DFT results

compound & symmetry & case & theory & remark & E$_{a}$ for diffusion at constant c$_{v}$ [eV] \\
\hline
hafnium diboride (HfB$_{2}$) & No. 191 & vacancy-mediated Co diffusion, on the Hf sublattice, in a pair with one Hf vacancy & PBEsol on r²SCAN geometries & the same calculation in r2SCAN missed its lab check; may not be converged with the cell's size; an upper bound & 4.77 \\